DFT results

r2SCAN meta-GGA predicts that the palladium interstitial in B3 AlP has a Bader charge of the Pd atom (defect charge 0) of -0.51 e.